Simulation summary

At the GGA-PBEsol level, carbon interstitial at an edge dislocation with Burgers vector b = 1/2⟨111⟩ in tantalum [#229] (b = 1/2⟨111⟩, ξ ∥ ⟨112⟩, (110) glide plane, defect repeated periodically every 8.0 Å along the line) shows a bulk value of the shortest C bond length of 2.04 Å and a Löwdin charge of C in the bulk of -0.66 e.